Q: What does PBEsol give for ordered Mg0.8Zn0.2Se (I4/m)?
A: The ΔE_f is -1.08 eV per atom.

Q: What does r²SCAN give for Cl1 S2 Sb1 Sr1 (C2/m)?
A: The ΔE_f is -1.46 eV per atom.

Q: What does AM05 give for C2 Mg1 Na2 O6 (R-3m) (remark: doubtful: it includes the strain energy of another functional's geometry)?
A: The ΔE_f is -1.89 eV per atom.

Task: estimate the SOGGA result for Cu2 Mo1 (C2/c).
Answer: ΔE_f 0.30 eV per atom

Q: What does PBEsol+D3(BJ) give for Ge1 Hg1 Rb2 Se4 (I-42m)?
A: The ΔE_f is -0.72 eV per atom.

Q: What does PET-MAD-S 1.6 (machine-learned potential) give for Ti2GaC (R-3m)?
A: The ΔE_f is -0.87 eV per atom.

Q: What does MACE-MPA-0+D3(BJ) (machine-learned potential) give for Al3 Ga3 S3 Se2 Te1 (P31m)?
A: The ΔE_f is -0.69 eV per atom.

Task: estimate the PBEsol result for copper(II) sulfide (F-43m).
Answer: ΔE_f -0.23 eV per atom
In the lab, CuS (hexagonal, P63/mmc) shows a formation enthalpy of -53 kJ/mol.

Q: What does PET-OMat-S (machine-learned potential) give for Al1 Hf1 Ir1 Mg1 (F-43m)?
A: The ΔE_f is -0.63 eV per atom.

Q: What does rev-vdW-DF2 give for ordered Sr0.75Ca0.25S (Pm-3m)?
A: The ΔE_f is -2.35 eV per atom.

Task: estimate the r²SCAN+SOC result for Bi1 Ga1 In1 N1 (Pmn21).
Answer: ΔE_f 0.14 eV per atom

Q: What does PBEsol give for Ag1 Ge1 N1 O1 (Pmc21) (remark: doubtful: two programs disagree under PBEsol)?
A: The ΔE_f is -0.47 eV per atom.